ordered ZnGe$_{0.5}$Si$_{0.5}$As$_2$ in I$\bar{4}$2m / r2SCAN / phonon contribution to the Helmholtz free energy (T = 50 K) 36 meV per atom / phonon contribution to the Helmholtz free energy (T = 100 K) 32 meV per atom / phonon contribution to the Helmholtz free energy (T = 200 K) 15 meV per atom / phonon contribution to the Helmholtz free energy (T = 298 K) -13 meV per atom / phonon contribution to the Helmholtz free energy (T = 600 K) -139 meV per atom / phonon contribution to the Helmholtz free energy (T = 1000 K) -366 meV per atom
Mg$_5$MnSe$_6$ in C2/m / r2SCAN / phonon contribution to the Helmholtz free energy (T = 50 K) 29 meV per atom / phonon contribution to the Helmholtz free energy (T = 100 K) 26 meV per atom / phonon contribution to the Helmholtz free energy (T = 200 K) 7 meV per atom / phonon contribution to the Helmholtz free energy (T = 298 K) -23 meV per atom / phonon contribution to the Helmholtz free energy (T = 600 K) -159 meV per atom / phonon contribution to the Helmholtz free energy (T = 1000 K) -398 meV per atom
As$_2$P in C2/m / r2SCAN+rVV10 / phonon contribution to the Helmholtz free energy (T = 50 K) 37 meV per atom / phonon contribution to the Helmholtz free energy (T = 100 K) 33 meV per atom / phonon contribution to the Helmholtz free energy (T = 200 K) 15 meV per atom / phonon contribution to the Helmholtz free energy (T = 298 K) -13 meV per atom / phonon contribution to the Helmholtz free energy (T = 600 K) -141 meV per atom / phonon contribution to the Helmholtz free energy (T = 1000 K) -370 meV per atom
K$_2$CdO$_2$ in Pbcn / r2SCAN / phonon contribution to the Helmholtz free energy (T = 50 K) 37 meV per atom / phonon contribution to the Helmholtz free energy (T = 100 K) 33 meV per atom / phonon contribution to the Helmholtz free energy (T = 200 K) 15 meV per atom / phonon contribution to the Helmholtz free energy (T = 298 K) -14 meV per atom / phonon contribution to the Helmholtz free energy (T = 600 K) -143 meV per atom / phonon contribution to the Helmholtz free energy (T = 1000 K) -372 meV per atom
RbHgF5 in C2/m / r2SCAN / phonon contribution to the Helmholtz free energy (T = 50 K) 38 meV per atom / phonon contribution to the Helmholtz free energy (T = 100 K) 32 meV per atom / phonon contribution to the Helmholtz free energy (T = 200 K) 11 meV per atom / phonon contribution to the Helmholtz free energy (T = 298 K) -21 meV per atom / phonon contribution to the Helmholtz free energy (T = 600 K) -158 meV per atom / phonon contribution to the Helmholtz free energy (T = 1000 K) -398 meV per atom
BaCO3 in C2/c / r2SCAN / phonon contribution to the Helmholtz free energy (T = 50 K) 92 meV per atom / phonon contribution to the Helmholtz free energy (T = 100 K) 90 meV per atom / phonon contribution to the Helmholtz free energy (T = 200 K) 76 meV per atom / phonon contribution to the Helmholtz free energy (T = 298 K) 55 meV per atom / phonon contribution to the Helmholtz free energy (T = 600 K) -40 meV per atom / phonon contribution to the Helmholtz free energy (T = 1000 K) -216 meV per atom
Rb$_5$SiO$_4$(OH) in C2/m / r2SCAN / phonon contribution to the Helmholtz free energy (T = 50 K) 67 meV per atom / phonon contribution to the Helmholtz free energy (T = 100 K) 62 meV per atom / phonon contribution to the Helmholtz free energy (T = 200 K) 44 meV per atom / phonon contribution to the Helmholtz free energy (T = 298 K) 16 meV per atom / phonon contribution to the Helmholtz free energy (T = 600 K) -106 meV per atom / phonon contribution to the Helmholtz free energy (T = 1000 K) -323 meV per atom
YTeO$_4$F in C2/m / r2SCAN / phonon contribution to the Helmholtz free energy (T = 50 K) 62 meV per atom / phonon contribution to the Helmholtz free energy (T = 100 K) 59 meV per atom / phonon contribution to the Helmholtz free energy (T = 200 K) 47 meV per atom / phonon contribution to the Helmholtz free energy (T = 298 K) 26 meV per atom / phonon contribution to the Helmholtz free energy (T = 600 K) -76 meV per atom / phonon contribution to the Helmholtz free energy (T = 1000 K) -265 meV per atom